Ge7 Si2 Sn7 (#156)
functional: HSE12s
calculated HOMO-LUMO gap: 0.000 eV

Mg-Rh-Zn-In compound MgRh4Zn2In (#123), neutral antisite In on the Zn sublattice (site 2 of 2), 32-atom host supercell, chemical potentials taken from the elemental phases
functional: r²SCAN
defect formation energy: -0.34 eV

Ti-Nb-Mo compound TiNb2Mo (#225)
functional: GGA-PBEsol
frequency of the lowest Γ-point optical mode (negative values denote imaginary frequencies): 166.2 cm^-1

Y-Ru-Ni compound Y3RuNi2 (#123)
functional: GGA-PBEsol
E_form: -0.36 eV/atom